First-principles data

We ran SOGGA on RhNi6Au (P4/mmm) (remark: doubtful: it includes the strain energy of another functional's geometry) and found that its formation enthalpy is 0.05 eV atom⁻¹.

We ran HSE06 on Pb6S2SeTe3 (Pmmm) and found that its formation enthalpy is -0.45 eV atom⁻¹.

We ran PBEsol on tetragonal FePt<sub>2</sub>Co (P4/mmm) and found that its formation enthalpy is -0.14 eV atom⁻¹.

We ran r²SCAN on tetragonal Co<sub>3</sub>MoSi<sub>5</sub> (I-4m2) and found that its formation enthalpy is -0.35 eV atom⁻¹.

When orthorhombic SnFeAgSe<sub>4</sub> (Imma) is calculated with PBEsol, the formation enthalpy is -0.26 eV atom⁻¹.

We ran r²SCAN on triclinic C<sub>10</sub>H<sub>6</sub>Cl<sub>2</sub>AuI<sub>4</sub>N<sub>2</sub> (P-1) (remark: doubtful: it includes the strain energy of another functional's geometry) and found that its formation enthalpy is 0.00 eV atom⁻¹.

When trigonal WTa<sub>2</sub>SiC<sub>4</sub> (P3m1) is calculated with PET-OMAD-S (machine-learned potential), the formation enthalpy is 0.17 eV atom⁻¹.

When MnPd2Sn (Fm-3m) is calculated with PBEsol, the formation enthalpy is -0.39 eV atom⁻¹.

We ran PBEsol on orthorhombic MnCa<sub>2</sub>O<sub>3</sub> (Immm) and found that its formation enthalpy is -2.45 eV atom⁻¹.

When In2B2PSb3 (P-4m2) is calculated with HSE06 (remark: doubtful: it includes the strain energy of another functional's geometry), the formation enthalpy is 0.21 eV atom⁻¹.

We ran MACE-MPA-0 (machine-learned potential) on cubic La<sub>2</sub>CaO<sub>4</sub> (Fd-3m) and found that its formation enthalpy is -3.36 eV atom⁻¹.

We ran SevenNet-0 (machine-learned potential) on orthorhombic Zn<sub>4</sub>CaBaAs<sub>4</sub> (Cmmm) and found that its formation enthalpy is -0.62 eV atom⁻¹.

When tetragonal MoLiNaO<sub>4</sub> (I-4) is calculated with PBEsol, the formation enthalpy is -2.12 eV atom⁻¹.

When In2Al5As6P (R3m) is calculated with MACE-MPA-0 (machine-learned potential), the formation enthalpy is -0.40 eV atom⁻¹.

We ran PBEsol on cubic NpN (Fm-3m) and found that its formation enthalpy is -1.06 eV atom⁻¹. Experimentally, it has a formation enthalpy of -305 kJ/mol (298.15 K, assessed value, from vaporisation data near 2000 K, vapour pressure measurements).

When monoclinic Mn<sub>16</sub>SiGe (C2/m) is calculated with r²SCAN-L (remark: doubtful: it includes the strain energy of another functional's geometry), the formation enthalpy is 0.08 eV atom⁻¹.

We ran r²SCAN on orthorhombic GaCu<sub>2</sub>Y<sub>2</sub> (Cmmm) and found that its formation enthalpy is -0.44 eV atom⁻¹.

When VRuCo2 (P4/mmm) is calculated with HSE06 (remark: doubtful: it includes the strain energy of another functional's geometry), the formation enthalpy is 0.20 eV atom⁻¹.

We ran PBEsol on cubic AlPtCoTa (F-43m) and found that its formation enthalpy is -0.47 eV atom⁻¹.

When monoclinic GaIn<sub>3</sub>NPAs<sub>2</sub> (Cm) is calculated with PET-OMAD-S+D3(BJ) (machine-learned potential), the formation enthalpy is -0.10 eV atom⁻¹.

We ran HSE06 on orthorhombic PbCdRb<sub>2</sub> (Cmcm) and found that its formation enthalpy is -0.19 eV atom⁻¹.

When cubic CSe<sub>2</sub> (Pa-3) is calculated with r²SCAN (remark: doubtful: it includes the strain energy of another functional's geometry), the formation enthalpy is 0.63 eV atom⁻¹.

When Mo3Te2S2 (C2/m) is calculated with N12 (remark: doubtful: it includes the strain energy of another functional's geometry), the formation enthalpy is -0.39 eV atom⁻¹.

We ran PBEsol on Ti3Ga4 (Immm) and found that its formation enthalpy is -0.44 eV atom⁻¹.